According to HSE06 on r2SCAN geometries, an O atom (bonded to 2 Ga and 1 Zn; 2.94 Å from the defect) at interstitial H (charge -1; as a hydroxyl; nearest metals Ga at 2.3 Å, Ga at 2.4 Å, Ga at 2.5 Å, In at 2.5 Å and In at 2.8 Å) in a-In–Ga–Zn–O with cation ratio In:Ga:Zn = 2:3:1 (remark: such values missed their lab check; a learned potential made the glass; it may ionize in a larger cell; metals trap two of the electrons, and in HSE06 such forms are almost never as stable as charge +1) has a ¹⁷O NMR quadrupolar coupling parameter C_Q of 4.40 MHz.

According to HSE06 on r2SCAN geometries, an O atom (bonded to 1 Ga and 2 Zn at 1.84 to 1.95 Å) in a-In–Ga–Zn–O with cation ratio In:Ga:Zn = 5:1:3 (defect-free, melt-quenched sample 3) (remark: such values missed their lab check; a learned potential made the glass) has a ¹⁷O NMR quadrupolar coupling parameter C_Q of 4.39 MHz.

At the HSE06 on r2SCAN geometries level, an O atom (bonded to 1 Ga and 3 Zn at 1.91 to 2.13 Å) in amorphous In-Ga-Zn oxide (In:Ga:Zn = 1:1:4) (defect-free, quenched sample 4) (remark: such values missed their lab check; a learned potential made the glass) shows a ¹⁷O NMR quadrupolar coupling parameter C_Q of 3.13 MHz.

According to r2SCAN with semicore states, an O atom (bonded to 2 Ga and 1 Zn at 1.83 to 1.97 Å) in a-In–Ga–Zn–O with cation ratio In:Ga:Zn = 1:4:1 (defect-free, melt-quenched sample 2) (remark: such values missed their lab check; a learned potential made the glass) has a ¹⁷O NMR quadrupolar coupling parameter C_Q of 5.47 MHz.

According to DFT (r2SCAN), an O atom (neighbours Ga at 1.84 Å (which has 4 O), Ga at 1.89 Å (4 O), Zn at 2.01 Å (5 O); 2.53 Å from the defect) at an O vacancy holding one H (charge -1; as H on metal; the missing O was bonded to 2 In and 1 Ga; nearest metals In at 1.6 Å, In at 2.0 Å, In at 2.9 Å, In at 3.5 Å and Ga at 3.5 Å) in low-density amorphous InGaZnO$_4$ (5.24 g/cm³) (remark: such values missed their lab check; a learned potential made the glass; metals trap two of the electrons, and in HSE06 such forms are almost never as stable as charge +1) has a ¹⁷O NMR quadrupolar coupling parameter C_Q of 4.70 MHz and a quadrupolar asymmetry of 0.42.

At the LAK on r2SCAN geometries level, an O atom (bonded to 2 In and 1 Ga; to 1 In, 1 Ga and 1 Zn without the defect; 2.64 Å from the defect) at interstitial H (charge -1; as H on metal; nearest metals Zn at 1.7 Å, In at 1.9 Å, Ga at 2.4 Å, Zn at 3.2 Å and In at 3.3 Å) in a-In–Ga–Zn–O with cation ratio In:Ga:Zn = 3:1:2 (remark: such values missed their lab check; a learned potential made the glass; usually not the lowest form at this charge) shows a ¹⁷O NMR quadrupolar coupling parameter C_Q of 4.65 MHz.

According to DFT (r2SCAN), an O atom (bonded to 2 In and 1 Zn; 3.05 Å from the defect) at an O vacancy (charge +2; the missing O was bonded to 1 Ga and 3 Zn; nearest metals Zn at 2.2 Å, Zn at 2.4 Å, Ga at 2.7 Å, Zn at 2.9 Å and In at 3.5 Å) in amorphous In-Ga-Zn oxide (In:Ga:Zn = 1:2:1) (remark: such values missed their lab check; a learned potential made the glass) has a ¹⁷O NMR quadrupolar coupling parameter C_Q of 5.66 MHz and a quadrupolar asymmetry of 0.19.

At the LAK on r2SCAN geometries level, an O atom (bonded to 1 In and 3 Zn; 3.15 Å from the defect) at an O vacancy holding one H (charge +1; as H on metal; the missing O was bonded to 2 In and 2 Zn; nearest metals In at 2.1 Å, Zn at 2.2 Å, In at 2.5 Å, Zn at 2.7 Å and Zn at 2.7 Å) in amorphous In-Zn-O with In:Zn = 1:3 (remark: such values missed their lab check; a learned potential made the glass) shows a ¹⁷O NMR quadrupolar coupling parameter C_Q of 3.23 MHz.